Simulation summary

compound; symmetry; case; functional; WF [eV]; measured
(21-30)-oriented Nb6Tc7Al surface; No. 148; -; r2SCAN meta-GGA; 4.0; -
(11-22)-oriented HfZr2 surface; No. 191; -; r2SCAN meta-GGA; 3.7; -
(001)-oriented Ni8Al2Si surface; No. 139; non-spin-polarized; r2SCAN meta-GGA; 5.0; -
(123)-oriented V6Mo5Ru surface; No. 71; -; r2SCAN meta-GGA; 4.6; -
SbTe3; P-3m1; (0001) surface; r2SCAN+rVV10; 5.2; -
(0001)-oriented Ca5Sb3 surface; No. 193; -; r2SCAN meta-GGA; 2.2; -
(100)-oriented Zr3Si2 surface; No. 127; -; r2SCAN meta-GGA; 3.6; -
(31-4)-oriented Er4Mg7Ge6 surface; No. 12; -; r2SCAN meta-GGA; 3.8; -
(10-17)-oriented Zr2C surface; No. 166; -; r2SCAN+rVV10; 3.4; -
(121)-oriented La4NiS3 surface; No. 13; non-spin-polarized; r2SCAN meta-GGA; 2.7; -
(100)-oriented HfMo2N4 surface; No. 58; -; r2SCAN meta-GGA; 4.7; -
(110)-oriented MgCoGa2 surface; No. 139; -; r2SCAN meta-GGA; 3.8; -
Fe3Al4; C2/m; (40-3) surface; r2SCAN meta-GGA; 4.5; -
(11-20)-oriented RuIr3Zn12 surface; No. 187; -; r2SCAN meta-GGA; 4.3; -
(010)-oriented Na2Ni3Ge5 surface; No. 72; non-spin-polarized; r2SCAN+rVV10; 4.0; -
(112)-oriented tetragonal Mo2B surface; No. 140; -; r2SCAN meta-GGA; 3.9; -
(001)-oriented V5Te6 surface; No. 12; -; r2SCAN+rVV10; 5.4; -
(10-11)-oriented Hg surface; No. 166; -; r2SCAN meta-GGA; 4.1; Hg (solid, R-3m): work function = 4.43 eV (polycrystal, 173 K)
Ir2Sn2Sb; P63/mmc; (10-10) surface; r2SCAN meta-GGA; 4.7; -
(21-3)-oriented Ni13Pd2 surface; No. 2; -; r2SCAN meta-GGA; 4.7; -
(10-11)-oriented MgFe6Ge6 surface; No. 191; -; r2SCAN meta-GGA; 4.2; -
(0001)-oriented Hf4N5 surface; No. 166; -; r2SCAN meta-GGA; 5.3; -
(11-23)-oriented MoB2 surface; No. 166; -; r2SCAN meta-GGA; 3.5; -
(114)-oriented Pd4Au3Bi surface; No. 139; -; r2SCAN+rVV10; 4.8; -
(301)-oriented Na8Ca surface; No. 139; -; r2SCAN meta-GGA; 2.9; -
(0001)-oriented CsSc2Si2Te2 surface; No. 164; -; r2SCAN meta-GGA; 1.5; -
ReTc3O; P-3m1; (0001) surface; r2SCAN meta-GGA; 6.9; -
Mg3Pt17Ga4; Pmmm; (110) surface; r2SCAN meta-GGA; 5.0; -
(0001)-oriented ZrRe2 surface; No. 166; -; r2SCAN meta-GGA; 3.0; -
(100)-oriented PdInSn surface; No. 216; -; r2SCAN meta-GGA; 4.4; -
(10-1)-oriented Hf6N5 surface; No. 12; -; r2SCAN meta-GGA; 2.7; -
(001)-oriented Ta3Au surface; No. 129; -; r2SCAN meta-GGA; 4.8; -